{"compound": "Ni2Ge", "space_group": "P63/mmc", "system": "Cd_Ge, dopant: Cd, 16.7%", "method": "revPBE", "density of states within about 0.4 eV of the Fermi level [states/eV per atom]": 0.622}
{"compound": "C15 HfZn2", "system": "neutral Hf_Zn, 24-atom simulation cell", "method": "DFT-PBEsol", "density of states within about 0.4 eV of the Fermi level [states/eV per atom]": 0.879}
{"compound": "MoWPt4NiSi5", "space_group": "Pm", "method": "AM05", "density of states within about 0.4 eV of the Fermi level [states/eV per atom]": 0.439}
{"compound": "S-MgCuAl2", "system": "Li_Cu, dopant: Li, 12.5%", "method": "PBE+D3", "density of states within about 0.4 eV of the Fermi level [states/eV per atom]": 0.271}
{"compound": "TiPt3SSe7", "space_group": "Pm", "method": "DFT-PBE", "density of states within about 0.4 eV of the Fermi level [states/eV per atom]": 0.223}
{"compound": "AuSn2In2", "space_group": "C2", "method": "DFT-r2SCAN", "density of states within about 0.4 eV of the Fermi level [states/eV per atom]": 0.380}
{"compound": "Si2CGe", "space_group": "P-4m2", "system": "Al_Si (next to 4 C), dopant: Al, 12.5%", "method": "DFT (LDA)", "density of states within about 0.4 eV of the Fermi level [states/eV per atom]": 0.141}
{"compound": "RuPtAl2", "space_group": "Fm-3m", "system": "Au_Pt, 1 out of 8", "method": "LAK", "density of states within about 0.4 eV of the Fermi level [states/eV per atom]": 0.369}
{"compound": "GeSiCSn", "space_group": "P3m1", "method": "r2SCAN+rVV10", "density of states within about 0.4 eV of the Fermi level [states/eV per atom]": 0.065}
{"compound": "HfTiSi4", "space_group": "C2/m", "system": "Al_Si (next to 3 Hf, 4 Si and 1 Ti), dopant: Al, 6.25%", "method": "DFT-PBEsol", "density of states within about 0.4 eV of the Fermi level [states/eV per atom]": 0.258}
{"compound": "Pt3PdSi4", "space_group": "Pm", "system": "Zn substituting for Pt (site 2 of 3), 1 in 12", "method": "DFT-PBEsol", "density of states within about 0.4 eV of the Fermi level [states/eV per atom]": 0.273}
{"compound": "Ge2SbGaTe5", "space_group": "P3m1", "system": "P_Te (next to 3 Ge and 3 Sb), dopant: P, 5%", "method": "rev-vdW-DF2", "density of states within about 0.4 eV of the Fermi level [states/eV per atom]": 0.342}